First-principles data

formula & system & method & remark & result \\
\hline
H$_3$PO$_4$-induced Si–O scission of SiF$_3$-OSi(NH$_2$)$_3$ (SiON cluster model) in water & associative pathway, 3 additional explicit waters, etchant concentration 1 mol/L & ωB97M-V/SMD//B3LYP-D4 & this method missed its lab check & ΔE$_{el}$(separated reactants → reactant complex) -75.3 kJ/mol; ΔE$_{elec}$ of the first intermediate (adduct) vs. separated reactants -104.4 kJ/mol; ΔE$_{el}$(TS2, Si–O formation) vs. separated reactants -83.4 kJ/mol; ΔE$_{elec}$ of INT2 (adduct) vs. separated reactants -121.4 kJ/mol; electronic energy of TS3 (2 H transfers) relative to the separated reactants -103.6 kJ/mol; electronic energy of INT3 (adduct) relative to the separated reactants -128.0 kJ/mol \\
SiF$_3$-C$_6$H$_5$ cluster (modelling a low-k film, as deposited or after a plasma) undergoing H$_3$O⁺-assisted hydrolysis of its Si-C bond in water & associative pathway, 3 additional explicit waters, etchant concentration 1 mol/L & ωB97M-V/SMD//B3LYP-D4 & this method missed its lab check; probably too high, as the hydronium must stay beside the bond & ΔE$_{el}$(separated reactants → reactant complex) -27.5 kJ/mol; electronic energy ΔE of the first TS (formation of the silicon-oxygen bond) with the isolated reactants as zero -13.9 kJ/mol; electronic energy of the intermediate adduct with respect to the isolated reactants -23.0 kJ/mol; electronic energy of TS2 (Si–C bond cleavage and 2 H transfers) relative to separated reactants 87.7 kJ/mol; relative electronic energy of the product complex (separated reactants set to zero) -111.1 kJ/mol \\
Si–N bond cleavage by F⁻ in the silicon nitride cluster model Si(OH)$_3$-NH$_2$ in aqueous solution & associative pathway, 6 additional explicit waters, etchant concentration 1 mol/L & ωB97M-V/SMD//B3LYP-D4 & this method missed its lab check & ΔE$_{el}$(separated reactants → reactant complex) -54.9 kJ/mol; electronic energy ΔE of the first TS (formation of the silicon-fluorine bond) with the isolated reactants as zero -28.8 kJ/mol; electronic energy of the intermediate adduct with respect to the isolated reactants -66.8 kJ/mol; electronic energy of TS2 (Si-N bond cleavage) relative to the separated reactants -56.4 kJ/mol; relative electronic energy of the product complex (separated reactants set to zero) -85.4 kJ/mol \\
aqueous cleavage of the Al-O bond of [Al(OH)3-OSi(OH)3]⁻ (a cluster model of a silicate of Al) by HF with H3O⁺ & microsolvated by 3 additional H2O, c(preassociated etchant) = 1 mol/L, entering ligand first adds to the metal center & ωB97M-V/SMD//B3LYP-D4 & this method missed its lab check; includes the metal's uptake of water; the metal may hold too few waters; forms with a further bridge, which can be much lower, were left out & ΔE$_{el}$(separated reactants → reactant complex) -137.6 kJ/mol \\
aqueous-phase Si–O bond cleavage of Si(NH$_2$)$_3$–OSiH$_3$ (silicon oxynitride cluster) by OH⁻ in the presence of N(CH$_3$)$_4$⁺ & reactants plus 3 explicit H2O, preformed etchant complex conc. 1 M, associative mechanism & ωB97M-V/SMD//B3LYP-D4 & this method missed its lab check & ΔE$_{el}$(separated reactants → reactant complex) -44.6 kJ/mol; electronic energy of the first saddle point (Si–O bond making with H transfer) relative to the separated-reactant asymptote -15.7 kJ/mol; electronic energy of the intermediate adduct with respect to the isolated reactants -65.5 kJ/mol; electronic energy of TS2 (Si-O bond cleavage) relative to the separated reactants -41.4 kJ/mol; relative electronic energy of the product complex (separated reactants set to zero) -77.6 kJ/mol \\
wet-etch step in which aqueous OH⁻ breaks the Si-O bond of the SiO$_2$ cluster model Si(OH)F$_2$-OSiH$_3$ & cluster-continuum, 1 added explicit waters, etchant at 1 M, addition–elimination via an adduct & ωB97M-V/SMD//B3LYP-D4 & this method missed its lab check; with so few waters the separated reactants lie too high, so the etchant seems too reactive & ΔE$_{el}$(separated reactants → reactant complex) -110.7 kJ/mol; electronic energy of TS1 (Si–O bond formation and 2 H transfers) relative to the separated reactants -55.0 kJ/mol; electronic energy of the intermediate adduct with respect to the isolated reactants -150.1 kJ/mol; electronic energy of TS2 (Si-O bond cleavage and H transfer) relative to the separated reactants -84.6 kJ/mol; relative electronic energy of the product complex (separated reactants set to zero) -141.4 kJ/mol \\
the aqueous cleavage of the Hf-O bond of Hf(OH)3-OHf(OH)3 (a cluster model of HfO2) by OH⁻ & 6 further explicit waters, etchant at 1 mol/L, hydrolysis & ωB97M-V/SMD//B3LYP-D4 & this method missed its lab check; includes the metal's uptake of water; the metal may hold too few waters; forms with a further bridge, which can be much lower, were left out & ΔE$_{el}$(separated reactants → reactant complex) -250.8 kJ/mol; transition-state electronic energy for Hf–O bond cleavage relative to separated reactants -200.6 kJ/mol; relative electronic energy of the product complex (separated reactants set to zero) -218.6 kJ/mol \\
aqueous H$_2$O$_2$ with F⁻ oxidizing the Ge-Ge bond of the germanium model cluster Ge(GeH$_3$)$_2$(OH)-GeH$_3$ & 3 additional explicit water molecules, 1 M preassociated etchant, stepwise oxidation & ωB97M-V/SMD//B3LYP-D4 & this method missed its lab check & ΔE$_{el}$(separated reactants → reactant complex) -48.8 kJ/mol; electronic energy of TS1 (Ge–O bond formation and 2 H transfers) relative to the separated reactants 24.0 kJ/mol; electronic energy of the intermediate adduct with respect to the isolated reactants 17.9 kJ/mol; SCF energy of TS2 relative to the separated reactants, Ge-O bond making, Ge-Ge and O-O bond rupture with H transfer 85.5 kJ/mol; relative electronic energy of the product complex (separated reactants set to zero) -409.4 kJ/mol \\
neutral Si–N hydrolysis of Si(NH$_2$)$_3$-NH$_2$ (Si3N4 cluster model) in water & in neat water with 2 additional explicit waters, associative route & ωB97M-V/SMD//B3LYP-D4 & this method missed its lab check & ΔE$_{el}$(separated reactants → reactant complex) -42.2 kJ/mol; electronic energy ΔE of the first TS (formation of the silicon-oxygen bond) with the isolated reactants as zero 25.4 kJ/mol; electronic energy of the intermediate adduct with respect to the isolated reactants -69.9 kJ/mol; electronic energy of TS2 (Si-N bond cleavage) relative to the separated reactants -58.3 kJ/mol; relative electronic energy of the product complex (separated reactants set to zero) -109.7 kJ/mol \\
OH⁻-driven cleavage of the Si-O linkage of Si(OH)$_2$F-OH in water & associative pathway, 3 additional explicit waters, etchant concentration 1 mol/L & ωB97M-V/SMD//B3LYP-D4 & this method missed its lab check & ΔE$_{el}$(separated reactants → reactant complex) -98.7 kJ/mol; electronic energy ΔE of the first TS (formation of the silicon-oxygen bond) with the isolated reactants as zero -53.3 kJ/mol; electronic energy of the intermediate adduct with respect to the isolated reactants -107.1 kJ/mol; electronic energy of TS2 (Si–O bond cleavage and 2 H transfers) relative to separated reactants -52.5 kJ/mol; relative electronic energy of the product complex (separated reactants set to zero) -98.3 kJ/mol \\
aqueous cleavage of the Sn-O bond of Sn(CH3)2(OH)-OSn(OH)2CH3 (a cluster model of a tin-oxo resist) by H2O2 (keeping its O-O bond) & 3 added explicit waters, c(etchant) = 1 mol/L, via initial addition of the new group to the metal & ωB97M-V/SMD//B3LYP-D4 & this method missed its lab check; includes the metal's uptake of water; the metal may hold too few waters; forms with a further bridge, which can be much lower, were left out & ΔE$_{el}$(separated reactants → reactant complex) -75.5 kJ/mol; electronic energy of the first saddle point (Sn–O bond making with H transfer) relative to the separated-reactant asymptote -45.2 kJ/mol; electronic energy of the uncleaved intermediate with a new non-water group attached to the metal, relative to the sum of the isolated reactant energies -80.5 kJ/mol; relative electronic energy of the product complex (separated reactants set to zero) -60.6 kJ/mol \\
OH⁻-driven scission of the Ge–O bond of Ge(GeH$_3$)(OH)$_2$–OGeH$_3$, a cluster model of native germanium oxide, in aqueous solution & associative pathway, 3 additional explicit waters, etchant concentration 1 mol/L & ωB97M-V/SMD//B3LYP-D4 & this method missed its lab check & ΔE$_{el}$(separated reactants → reactant complex) -70.5 kJ/mol; electronic energy ΔE of the first TS (formation of the germanium-oxygen bond) with the isolated reactants as zero -46.5 kJ/mol; electronic energy of the intermediate adduct with respect to the isolated reactants -70.6 kJ/mol; electronic energy of TS2 (Ge-O bond cleavage) relative to the separated reactants -52.1 kJ/mol; relative electronic energy of the product complex (separated reactants set to zero) -60.3 kJ/mol \\
TaO(OH)$_2$-NHTaO(OH)$_2$ + H$_2$O$_2$ reaction (aq, Ta–N cleavage, O–O retained, cluster model of oxidized Ta nitride surface) & 3 added explicit waters, c(etchant) = 1 mol/L, via initial addition of the new group to the metal & ωB97M-V/SMD//B3LYP-D4 & this method missed its lab check; includes the metal's uptake of water; the metal may hold too few waters; forms with a further bridge, which can be much lower, were left out & ΔE$_{el}$(separated reactants → reactant complex) -184.3 kJ/mol; electronic energy ΔE of the first TS (formation of the tantalum-oxygen bond) with the isolated reactants as zero -173.5 kJ/mol; electronic energy change from the separated reactants to the first intermediate (metal bearing a new group other than water, bond still intact) -190.9 kJ/mol; E$_{el}$(INT2) − E$_{el}$(separated reactants) with the bond intact and a new non-H2O ligand on the metal -192.6 kJ/mol; ΔE(TS3, Ta–N cleavage) relative to isolated reactants -147.3 kJ/mol \\
acid-hydrolytic breaking of the Si-H bond of Si(SiH$_3$)(OH)$_2$-H by H$_3$O⁺ in water, a cluster representing silicon & 3 additional explicit water molecules, 1 M etchant, direct pathway without adduct formation & ωB97M-V/SMD//B3LYP-D4 & this method missed its lab check; probably too high, as the hydronium must stay beside the bond & ΔE$_{el}$(separated reactants → reactant complex) -39.0 kJ/mol; relative electronic energy of the TS (Si-O formation, Si-H cleavage, 2 H transfers) vs. separated reactants 56.9 kJ/mol; relative electronic energy of the product complex (separated reactants set to zero) -93.1 kJ/mol \\
aqueous cleavage of the Si-H bond of SiH(CH3)2-H (a cluster model of hydrogen-rich SiC or SiCO) by HF & 3 additional explicit water molecules, 1 M etchant, direct pathway without adduct formation & ωB97M-V/SMD//B3LYP-D4 & this method missed its lab check & ΔE$_{el}$(separated reactants → reactant complex) -15.1 kJ/mol; relative electronic energy of the TS (Si-F formation, Si-H cleavage, 4 H transfers) vs. separated reactants 61.3 kJ/mol; relative electronic energy of the product complex (separated reactants set to zero) -83.8 kJ/mol \\
breaking of the Si–N bond by aqueous H$_3$PO$_4$ plus H$_3$O⁺ in a Si(OSiH$_3$)$_3$-NHSiH$_3$ cluster representing silicon oxynitride & reactants plus 3 explicit H2O, preformed etchant complex conc. 1 M, associative mechanism & ωB97M-V/SMD//B3LYP-D4 & this method missed its lab check & ΔE$_{el}$(separated reactants → reactant complex) -46.8 kJ/mol; electronic energy ΔE of the first TS (formation of the silicon-oxygen bond) with the isolated reactants as zero -49.5 kJ/mol; electronic energy of the intermediate adduct with respect to the isolated reactants -74.2 kJ/mol; electronic energy of TS2 (Si-N bond cleavage) relative to the separated reactants -56.4 kJ/mol; relative electronic energy of the product complex (separated reactants set to zero) -114.4 kJ/mol \\
Si–O bond rupture by aqueous H$_2$PO$_4$⁻ attack on borosilicate glass modeled as the Si(OH)$_3$–OB(OH)$_3$⁻ cluster & associative pathway, 3 additional explicit waters, etchant concentration 1 mol/L & ωB97M-V/SMD//B3LYP-D4 & this method missed its lab check; continuum solvation is poor at so high a charge & ΔE$_{el}$(separated reactants → reactant complex) -77.1 kJ/mol; electronic energy of the first saddle point (Si–O bond making with H transfer) relative to the separated-reactant asymptote -23.7 kJ/mol; electronic energy of the intermediate adduct with respect to the isolated reactants -44.0 kJ/mol; electronic energy of TS2 (Si-O bond cleavage) relative to the separated reactants -39.5 kJ/mol; relative electronic energy of the product complex (separated reactants set to zero) -63.7 kJ/mol \\
Si-O bond-breaking step in wet etching of a silylated oxide or low-k film by aqueous OH⁻ (cluster model Si(OH)$_3$-OSi(CH$_3$)$_3$) & associative pathway, 3 additional explicit waters, etchant concentration 1 mol/L & ωB97M-V/SMD//B3LYP-D4 & this method missed its lab check & ΔE$_{el}$(separated reactants → reactant complex) -89.7 kJ/mol; electronic energy ΔE of the first TS (formation of the silicon-oxygen bond) with the isolated reactants as zero -38.7 kJ/mol; electronic energy of the intermediate adduct with respect to the isolated reactants -65.6 kJ/mol; electronic energy of TS2 (Si-O bond cleavage) relative to the separated reactants -44.1 kJ/mol; relative electronic energy of the product complex (separated reactants set to zero) -73.7 kJ/mol \\
Si–Si bond-breaking reaction of NH$_4$⁺/F⁻ with SiH$_2$F-SiH$_3$, a cluster model for silicon, in water & reactants plus 3 explicit H2O, preformed etchant complex conc. 1 M, associative mechanism & ωB97M-V/SMD//B3LYP-D4 & this method missed its lab check & ΔE$_{el}$(separated reactants → reactant complex) -34.5 kJ/mol; ΔE$_{elec}$ of the first intermediate (adduct) vs. separated reactants -62.2 kJ/mol; electronic energy of the second transition state relative to the separated reactants (Si-O forms and Si-Si breaks) 14.7 kJ/mol; electronic energy change from the isolated reactants to the second intermediate (bond cleaved, center bearing a new group) -8.6 kJ/mol; electronic energy of TS3 (2 H transfers) relative to the separated reactants 11.5 kJ/mol; relative electronic energy of the product complex (separated reactants set to zero) -165.9 kJ/mol \\
water attack facilitated by H$_3$PO$_4$(aq) on the SiN_x model cluster SiF$_3$-NHSi(NH$_2$)$_3$ with rupture of the Si–N bond & associative pathway, 3 additional explicit waters, etchant concentration 1 mol/L & ωB97M-V/SMD//B3LYP-D4 & this method missed its lab check & ΔE$_{el}$(separated reactants → reactant complex) -79.0 kJ/mol; electronic energy ΔE of the first TS (formation of the silicon-oxygen bond) with the isolated reactants as zero -56.7 kJ/mol; ΔE$_{elec}$ of the first intermediate (adduct) vs. separated reactants -77.7 kJ/mol; electronic energy of TS2 (H transfer) relative to the separated reactants -66.2 kJ/mol; ΔE$_{elec}$ of INT2 (adduct) vs. separated reactants -120.1 kJ/mol; electronic energy of TS3 (H transfer) relative to the separated reactants -92.8 kJ/mol \\
Si–Si bond breaking by HF attack on Si(SiH$_3$)(OH)$_2$-SiH$_3$ in water (cluster model for Si) & associative pathway, 2 additional explicit waters, etchant concentration 1 mol/L & ωB97M-V/SMD//B3LYP-D4 & this method missed its lab check & ΔE$_{el}$(separated reactants → reactant complex) -34.3 kJ/mol; electronic energy of TS1 (Si–F bond formation and 2 H transfers) relative to the separated reactants -1.4 kJ/mol; electronic energy of the intermediate adduct with respect to the isolated reactants -10.8 kJ/mol; ΔE$_{TS2}$ vs. isolated reactants, Si-Si scission + 2 H transfers 21.2 kJ/mol; relative electronic energy of the product complex (separated reactants set to zero) -166.0 kJ/mol \\
the aqueous cleavage of the Ge-H bond of GeH(SiH3)2-H (a cluster model of SiGe) by HF with H3O⁺ & 3 further explicit waters, etchant at 1 mol/L, its parts already together, direct path with no adduct & ωB97M-V/SMD//B3LYP-D4 & this method missed its lab check & ΔE$_{el}$(separated reactants → reactant complex) -20.2 kJ/mol; relative electronic energy of the TS (Ge-F formation, Ge-H cleavage, 3 H transfers) vs. separated reactants 88.7 kJ/mol; relative electronic energy of the product complex (separated reactants set to zero) -19.7 kJ/mol \\
aqueous reaction of the OH⁻ ion with ZrF$_3$-NHZr(OH)$_3$ (a model cluster for the oxidised surface of zirconium nitride) that breaks the Zr–N bond & 3 more waters included explicitly, 1 mol dm⁻³ etchant, proceeds by hydrolysis & ωB97M-V/SMD//B3LYP-D4 & this method missed its lab check; includes the metal's uptake of water; the metal may hold too few waters; forms with a further bridge, which can be much lower, were left out & ΔE$_{el}$(separated reactants → reactant complex) -312.0 kJ/mol \\
aqueous cleavage of the Si-Sb bond of SiF3-SbH2 (a cluster model of antimony-doped silicon) by water & in neat water with 3 additional explicit waters, associative route & ωB97M-V/SMD//B3LYP-D4 & this method missed its lab check & ΔE$_{el}$(separated reactants → reactant complex) -18.7 kJ/mol; electronic energy of the first saddle point (Si–O bond making with H transfer) relative to the separated-reactant asymptote 11.8 kJ/mol; ΔE$_{elec}$ of the first intermediate (adduct) vs. separated reactants -37.5 kJ/mol; electronic energy of TS2 (Si-Sb bond cleavage) relative to the separated reactants 16.4 kJ/mol; electronic energy change from the isolated reactants to the second intermediate (bond cleaved, center bearing a new group) 7.7 kJ/mol; electronic energy of TS3 (3 H transfers) relative to the separated reactants 20.6 kJ/mol \\